| Compound | Symmetry | Case | Functional | Remark | Result |
|---|---|---|---|---|---|
| ClHORb2 | P21/m | (0 1 0) surface, d_slab = 8.8 Å | LDA | doubtful: it includes the strain energy of another functional's geometry | surface energy γ 0.4 J m⁻² |
| Ti6Mo2Al3Co | Cmmm | - | r²SCAN | - | mass density 5.490 g/cc; nearest-neighbor distance averaged over all atoms 2.683 Å; length of lattice vector a 4.506 Å; lattice parameter b 13.51 Å; cell parameter along the c axis 6.152 Å; mean separation ⟨d⟩ between aluminum and its 8 closest neighbors 2.784 Å |
| SSr | - | (001) thin film, around 15 angstroms thick, outermost strontium swapped out for lead | LAK | - | electron affinity 3.0 eV |
| NiPbTh | F-43m | (1 1 0) surface, d_slab = 13.9 Å | PBEsol | - | electron work function 3.5 eV |